Simulation summary

formula  symmetry  case  theory  defect formation energy [eV]
Ga2S2Te  I4_1md, No. 109  neutral missing S atom (v_S), vs. pure elements, 30 atoms/cell  PET-OMat-S (machine-learned potential)  2.1